DFT results

Compound; Case; Method; Remark; Interaction potential at an internuclear distance of 0.125 Å [eV]; Interaction potential at an internuclear distance of 0.15 Å [eV]; Interaction potential at an internuclear distance of 0.2 Å [eV]; Interaction potential at an internuclear distance of 0.25 Å [eV]; Interaction potential at an internuclear distance of 0.3 Å [eV]; Interaction potential at an internuclear distance of 0.35 Å [eV]
neutral Be atom interacting with a neutral Sn atom in vacuum; lowest electronic state found, relative to the separate atoms; scalar-relativistic ωB97M-V; not checked against measurements; 9143.2; 6664.7; 3959.2; 2515.9; 1660.4; 1138.9